crystal, symmetry, system, method, mean linear thermal expansion coefficient from 300 to 1200 K by molecular dynamics with a DFT-corrected potential [×10⁻⁶ K⁻¹]
MnPd3O8, "P2/m, monoclinic", temperature: 1200, "PET-OMat corrected by r²SCAN, by classical dynamics", 12.1